Simulation summary

crystal	system	method	remark	ΔEB Zr 3d5/2 relative to ZrCp(NMe2)3 in the gas phase, Zr with 3 N and 5 C neighbours [eV]
OH-terminated m-ZrO2(-111) (4.5 bridging OH nm⁻²)	Zr atom (in C7H10NZr; bonded to N and 6 C, and to 2 O of the surface) of the adsorbed product of the step O-Zr(C5H5)(NMe2)2* → O-Zr(C5H5)(NMeCH2)* + HNMe2 (earlier: ZrCp(NMe2)3 binds at O-H and loses NMe2 as HNMe2), areal coverage of 0.75 per square nanometer	HSE06 ΔSCF on r²SCAN+rVV10 geometries	not checked against measurements; the product may have lower forms; less sure for a transition metal in a compound	-0.63